First-principles data

Formula	Symmetry	Case	Method	Remark	Result
gaseous SbH(tBu)2	-	name: bis(tert-butyl)hydridoantimony	ωB97M-V//ωB97X-D3(BJ)	-	cation energy change on optimisation from the neutral molecule's geometry -0.47 eV
Si	Fd-3m, no. 227	substitutional W on the Si site at the 90° Shockley partial dislocation, Burgers vector 1/6⟨112⟩, line along ⟨110⟩, glide plane (111), core structure: glide set, with the double-period reconstruction, one defect per 15.4 Å of line	DFT (r2SCAN)	not checked against measurements	0/-1 charge-state transition energy at the dislocation core, referenced to the bulk valence band edge 0.38 eV
wurtzite AlN	P63mc, no. 186	substitutional Mg impurity at the Al site complexed with H in an interstitial position, charge -1, spin 1/2, about Cs symmetry, nucleus: Al with 4 N at 1.87 to 1.92 Å and 1 H at 1.97 Å, 1.97 Å from the atom with the most spin, mean of 2 alike	hybrid DFT (HSE06)	this charge is never the stable one; the isotropic part lacks core polarization	principal ²⁷Al hyperfine coupling of smallest magnitude -10.8 MHz; ²⁷Al principal hyperfine constant Aii (middle in magnitude) -15.0 MHz; largest-magnitude principal value of the ²⁷Al hyperfine tensor -15.1 MHz
the reaction Al(CH3)2Cl* → Al(CH3)2* + Cl* on Al/Rh-terminated RhAl(110) precovered with 15.8 Rh per nm²	-	1.01 nm² cell	rev-vdW-DF2	this method missed its lab check on clean surfaces' barriers; an adsorbed state may be short-lived; it may split as it lands	activation barrier relative to the adsorbed reactant 0.21 eV
gaseous WClBr4	-	name: tetrabromochlorotungsten	CCSD(T)//ωB97X-D3(BJ)	not checked against measurements	vertical ionization energy 8.36 eV; adiabatic ionization potential 8.32 eV; EA_vert 3.26 eV; electron affinity (adiabatic) 3.56 eV; VDE of the anion 3.60 eV
wurtzite GaN	P63mc	As on N's site next to Fe on Ga's site, charge +2, spin 5/2, about Cs symmetry, nucleus: Ga with 4 N at 1.91 to 1.98 Å, 2.78 Å from the atom with the most spin	hybrid DFT (HSE06)	a state with opposed spins is lower; not HSE06's ground state; the isotropic part lacks core polarization	⁶⁹Ga isotropic hyperfine coupling 4.23 MHz; axial hyperfine coupling constant b of ⁶⁹Ga (with A∥ = a + 2b) 0.59 MHz
β-Si3N4(0001) (NH2: 6.0 nm⁻², NH: 6.0 nm⁻²)	-	band of the twist of NH2 bonded to Hf and Si (the highest in wavenumber of 3 such; one mode per cell) at the reacting site after the step N-H* + HfBr4 → N-HfBr3* + HBr, lateral cell size 1.5 nm²	DFT (PBEsol)	not checked against measurements; the product may have lower forms	infrared intensity I⊥ (per cell, field perpendicular to the surface plane) 3.7 km/mol
hydroxylated β-Ga2O3(010) surface with 5.8 terminal and 5.8 bridging OH groups per nm²	-	Cl atom (in Cl3Zr; bonded to Zr; one of 2 alike) of the adsorbed product of the step O-H* + ZrCl4 → O-ZrCl3* + HCl, surface coverage 0.73 nm⁻²	HSE06 ΔSCF on r2SCAN+rVV10 geometries	its lab check passed, but had no case like this; the product may have lower forms	BE(Cl 2p3/2) relative to E_vac of the surface prior to adsorption (single-line experimental calibration) 203.32 eV
amorphous Al2O3 on amorphous InGaZn4O7	-	O atom (bonded to 3 In at 2.07 to 2.15 Å; 2.4 Å from the defect's centre; 2.6 Å into the amorphous InGaZn4O7 from the interface) at an O vacancy (charge 0; 1.4 Å into the amorphous InGaZn4O7 from the interface) in a stack	PBEsol ΔSCF on HSE06 geometries	atoms' shifts narrowly missed their lab check; one small model of the interface	EB(O 1s, with defect) − EB(O 1s, same atom without defect) 0.13 eV; initial-state contribution to the O 1s core-level shift relative to the same atom without the defect 0.24 eV; final-state relaxation contribution to the O 1s BE shift vs. the same atom with no defect -0.11 eV
zinc blende GaAs	F-43m, no. 216	substitutional Co impurity at the Ga site, charge -1, spin 3/2, about Td symmetry, nucleus: Co with 4 As at 2.42 Å, part of the defect and with the most spin	DD-PBE0 on HSE06 geometries	transition-metal guests' couplings missed their lab check; the orbital term is left out, and may be large	isotropic hyperfine coupling constant of ⁵⁹Co -66.2 MHz; b(⁵⁹Co) (defined by A∥ = a + 2b) 0.00 MHz
Ru(0001), with a quarter layer of O in hcp hollows (2×2)	-	band of the Ru-O stretch of O bonded to Hf and three Ru (3 modes per cell) at the reacting site after the step Hf(NMe2)4 → Hf(NMe2)3* + NMe2*, 1.0 nm² cell	rev-vdW-DF2	the product may have lower forms	mean length of the bonds involved in the stretch 2.099 Å
Cu	Fm-3m, no. 225	cleavage along a (111) plane doped with Bi at Cu sites, Bi areal density 9.04 nm⁻², i.e. 1 per 2 in-plane primitive cells, uncharged cell, interlayer spacing 2.06 Å at the cut	DFT (r2SCAN)	the guests by themselves already part the crystal	rigid decohesion energy at an opening of 0.25 Å 0.063 J/m^2; rigid decohesion energy at an opening of 0.45 Å 0.173 J/m^2; rigid decohesion energy at an opening of 0.51 Å 0.209 J/m^2; rigid decohesion energy at an opening of 0.65 Å 0.295 J/m^2; rigid decohesion energy at an opening of 0.9 Å 0.440 J/m^2; rigid decohesion energy at an opening of 1.4 Å 0.657 J/m^2
Se at the Cu(111)/Ru(0001) coincidence interface	-	one impurity atom per 0.72 nm², near-coincidence match of 13:12 surface cells, in-plane rotation 16.1°, misfit accommodated by straining the ruthenium -2.7% and -2.7%	DFT (r2SCAN)	not checked against measurements; an idealized interface, with no sites tried inside the Ru	segregation energy at the most stable site, relative to a substitutional site in bulk Cu (negative = favorable segregation) -0.43 eV
B1 MgO	-	substitutional Ga impurity at the Mg site complexed with a substitutional Ti impurity at the Mg site, most stable configuration of each charge state	DD-r2SCAN	the pair may not be bound; not checked against measurements	double donor level (+2/+1) above Ev 5.53 eV; pressure coefficient of the energy separation from the VBM up to the (+2/+1) level 2 meV/GPa; pressure coefficient of the depth of the (+2/+1) charge transition level below the conduction band edge 62 meV/GPa
H2O2(ads) on Pt(111)	-	-	rev-vdW-DF2	this method missed its lab check; some starts fell apart, so it may be short-lived	chemisorption or physisorption energy (negative if bound) -0.50 eV; formation energy (reference species: H2O(g), H2(g)) 2.94 eV
gaseous Mo(OSiH3)Cl4	-	-	ωB97X-D3(BJ)	-	magnitude of the dipole moment 3.83 D